DFT results

1. tetragonal HfO₂ (101) covered by LaOS (110): r2SCAN+rVV10 work per unit area to separate the interface into two free surfaces 0.828 J m⁻², shortest nearest-neighbor distance across the interface 2.49 Å, interface dipole -0.788 eV
2. TiTe₂/PtTe₂ monolayer contact: r2SCAN+rVV10 work per unit area to rigidly separate the interface 0.277 J m⁻², sheet-to-surface distance 3.56 Å, WF of the contact 5.03 eV, vacuum-level shift ΔE_vac upon sheet adsorption -0.289 eV
3. BaCl₂ (001) covered by YGa₂ (112̄0): r2SCAN+rVV10 shortest nearest-neighbor distance across the interface 2.83 Å, interface dipole 1.35 eV
4. In₀.₅₆₂₅Ga₀.₄₃₇₅As/InP heterostructure, coherently strained to (110)-oriented InP: HSE06+SOC conduction band step from In₀.₅₆₂₅Ga₀.₄₃₇₅As to InP 0.320 eV, valence band step from InP to In₀.₅₆₂₅Ga₀.₄₃₇₅As 0.456 eV, calculated band gap Eg of In₀.₅₆₂₅Ga₀.₄₃₇₅As 0.608 eV, calculated band gap Eg of InP 1.38 eV
5. CaMoO₄ (001) covered by TiGa₃ (112): r2SCAN+rVV10 (remark: this method failed a lab check: work of separation) work per unit area to separate the interface into two free surfaces 1.10 J m⁻²
6. CsAgO (101)/Ag₂SO₄ (001) heterojunction: r2SCAN+rVV10 with HSE06 band edges valence band step from Ag₂SO₄ to CsAgO 1.37 eV, conduction band step from Ag₂SO₄ to CsAgO 0.939 eV
7. Fm-3m Al(100) on Fm-3m LaN(100): r2SCAN+rVV10 shortest nearest-neighbor distance across the interface 1.89 Å, interface dipole 1.91 eV
8. C54 titanium digermanide (space group Fddd): r2SCAN+rVV10 work of adhesion Wad on MgO(001) (r2SCAN+rVV10) 1.07 J m⁻²
9. NaErS₂ (101̄4) covered by Mg (0001): r2SCAN+rVV10 shortest nearest-neighbor distance across the interface 2.61 Å, interface dipole 0.672 eV
10. Tc₃Ir/a-ZrO₂ stack: DFT (r2SCAN) (remark: a learned potential made the glass; this method failed a lab check: effective work function on HfO₂) metal gate effective work function 4.42 eV
11. P-3m1 SrMg2As2(10-11) on I-42d CuInSe2(101): r2SCAN+rVV10 with HSE06 band edges valence band step from CuInSe₂ to SrMg₂As₂ 0.564 eV, conduction band step from CuInSe₂ to SrMg₂As₂ 1.68 eV
12. Pm-3m MgPd(100) on Pnma ThS2(100): r2SCAN+rVV10 (remark: this method failed a lab check: work of separation) work per unit area to separate the interface into two free surfaces 1.57 J m⁻²